In2O3 (Pbcn), -1.5% biaxial strain in the (010) plane / PBE0-1/3 / calculated smallest direct gap 4.191 eV / energy relative to the unstrained cell 5.662 meV/atom / mean in-plane stress, positive in tension -5.093 GPa; vs experiment: unstrained In2O3 (bixbyite, Ia-3): band gap 2.9 eV
bismuth sulfide (Bi2S3) (C2/m) / r2SCAN+rVV10 / calculated smallest direct gap 0.986 eV; vs experiment: Bi2S3 (Pnma): smallest direct gap 1.7 eV (electrodeposited film)
Cd2MgSeSTe (Cm), +3% (001) biaxial strain, out-of-plane dimension fixed / LDA / calculated smallest direct gap 0.706 eV
YPSe4 (P-1), at 0.5 gigapascals / HSEsol / calculated smallest direct gap 2.119 eV
InCa3AsO3 (P63/mmc) / HSE / calculated smallest direct gap 0.817 eV
NbRb2CsSe3Te (Cm), +3% strain applied along the [010] axis / HSE / calculated smallest direct gap 2.626 eV
Li5PO (P4/mmm) / DD-PBE0 / calculated smallest direct gap 2.580 eV
RhBiI6 (C2), -0.75% strain applied along the [100] axis / AK13 / calculated smallest direct gap 1.587 eV